Calculated properties

formula	symmetry	case	method	remark	substitution energy E_sub [eV]
ordered Sn0.125Ge0.875	Pmm2	antimony replacing tin (Sb_Sn), sublattice concentration 1/4	rev-vdW-DF2	doubtful: it includes the strain energy of another functional's geometry	0.33
CSi3	P3m1	arsenic replacing carbon (As_C) (site 1 of 2), sublattice concentration 1/8	r2SCAN meta-GGA	-	0.21